Within HSE06 hybrid DFT, a Fᵢ-F(O) pair in baddeleyite-type hafnium dioxide (charge -1, spin 1/2, on the O site with 3 Hf at a mean 2.08 Å, about C1 symmetry, nucleus: Hf with 7 O at 2.05 to 2.26 Å, 3.42 Å from the atom with the most spin) (remark: hardly checked against measurements for such a metal; the orbital term is left out, and may be large; the isotropic part lacks core polarization) is found to have an isotropic hyperfine coupling constant of ¹⁷⁷Hf of 22.0 MHz and a ¹⁷⁷Hf anisotropic hyperfine parameter b (A∥ = a + 2b) of -0.56 MHz.
SiH₂CH₃* on Co/Si-terminated CoSi(100) was studied in rev-vdW-DF2 (remark: this method missed its lab check), where its ΔEf (vs. CH₄(g), SiH₄(g), H₂(g)) equals -1.02 eV.
Within scalar-relativistic ωB97M-V, the Mg + Mn system (two neutral atoms in free space) (lowest-energy electronic solution found, head-on encounter, energy as ECM) (remark: not checked against measurements) is found to have a minimum internuclear distance at a collision energy of 1000 eV of 0.4245 Å and a minimum internuclear distance at a collision energy of 3000 eV of 0.2771 Å.
the bond scission of adsorbed BHCl₂ that gives BHCl* and Cl* on cobalt (0001) was studied in rev-vdW-DF2 (remark: this method missed its lab check), where its activation barrier relative to the adsorbed reactant equals 0.11 eV and its ETS relative to the gas-phase reactant equals -1.55 eV.
the fourth transition state in the aqueous cleavage of the Ge-O bond of GeCl(OH)2-OGeH3 (a cluster model of GeO2) by F⁻ (3 further explicit waters, etchant at 1 mol/L, associative path; at this point: Ge-O breaks) was studied in B3LYP-D4/C-PCM, where its internuclear distance of the scissile Ge–O bond to the leaving group equals 2.498 Å and its magnitude of the unstable-mode frequency equals 84 cm-1.
polar orthorhombic (Pca21) Hf₀.₅Zr₀.₅O₂ with Ba on 3.12% of the cation sites and compensating vacancies on 1.56% of the O sites (zero stress, single Zr₁₆Hf₁₅BaO₆₃ SQS, single domain, axis 1 ∥ long axis, axis 3 ∥ P (fluorite reference)) was studied in DFT-LDA (remark: not checked against measurements), where its 33 component of the piezoelectric stress tensor e equals -1.65 C/m2, its 31 component of the piezoelectric stress tensor e equals -1.20 C/m2, its 32 component of the piezoelectric stress tensor e equals -1.70 C/m2, its 15 component of the piezoelectric stress tensor e equals -0.17 C/m2 and its 24 component of the piezoelectric stress tensor e equals 0.66 C/m2.
The point defect Ca(Zn) in inverse spinel zinc orthostannate in P4₁22 (Wyckoff 4c, CN = 4 (O), d_avg = 1.99 Å, growth conditions minimizing the formation energy, with μ_Ca − μ_Ca(element) = -5.77 eV and μ_Zn − μ_Zn(element) = -2.18 eV) was studied in r2SCAN with HSE06 band edges (remark: not checked against measurements), where its charge-state 0 formation energy (EF at the VB maximum) equals 0.57 eV and its formation energy with the Fermi level at midgap equals 0.57 eV.
Within ωB97M(2)//PBE0-D3(BJ), the gas-phase reaction [In(vinyl)3]2 → 2 In(vinyl)3 (remark: not checked against measurements) is found to have an enthalpy of dissociation at 298 K of 83.0 kJ mol⁻¹.
gaseous Ta(NEt2)3⁺ (doublet, cation of: tris(diethylamido)tantalum) was studied in ωB97X-D3(BJ), where its center-to-ligand Ta-N separation equals 1.928 Å and its angle between two Ta–N bonds equals 119 degrees.
Within r2SCAN meta-GGA, an H atom (neighbours Ga at 1.66 Å (which has 4 O), Zn at 1.84 Å (4 O); nearest O at 2.49 and 2.62 Å) at an O vacancy holding one H (charge -1; as H on metal; the missing O was bonded to 1 In, 1 Ga and 2 Zn; nearest metals Zn at 1.7 Å, Ga at 2.0 Å, Zn at 2.3 Å, In at 2.5 Å and Zn at 3.2 Å) in InGaZnO₄ (amorphous, low density, 4.75 g/cm³) (remark: such values missed their lab check, which had only other elements; a learned potential made the glass; it may ionize in a larger cell; metals trap two of the electrons, and in HSE06 such forms are almost never as stable as charge +1) is found to have a C_Q(²H) of 0.068 MHz and an asymmetry parameter of the nuclear quadrupole interaction of 0.08.
Within PBE0-D3(BJ)//ωB97X-D3(BJ), the dissociation of an isolated RuOCl₄ molecule into RuCl₄ and O⁻ upon capture of a free electron (remark: not checked against measurements; a ground state's spin is unsure) is found to have a thermochemical threshold at 0 K of 1.71 eV.
the 180° ferroelectric domain wall parallel to (110) in the polar orthorhombic (Pca2_1) phase of ZrO₂ (with the tetragonal pattern kept and the polar layers in register) was studied in r2SCAN+rVV10 (remark: not checked against measurements), where its theoretical band gap (of a single domain, on the supercell's k-mesh) equals 4.44 eV, its theoretical band gap (with the walls, on the supercell's k-mesh) equals 4.45 eV, its VBM shift relative to a single domain equals 0.01 eV and its conduction band minimum relative to that of a single domain equals 0.02 eV.